Calculated properties

At the a learned potential, on a structure that it relaxed and DFT didn't level, Y3Si2Te2 [P-6m2] (partner: Mg(0001)) shows a work of adhesion to Mg(0001) by a learned potential, on a structure that it relaxed and DFT didn't of 1.62 J/m².